Computed values

ScInAl2N4 (space group P2/m), -1% biaxial strain in the (001) plane | HSE06 | calculated smallest direct gap 3.172 eV
ScGaN2 (space group Cm, No. 8), ε_[010] = +2%, uniaxial | PBEsol | calculated smallest direct gap 1.685 eV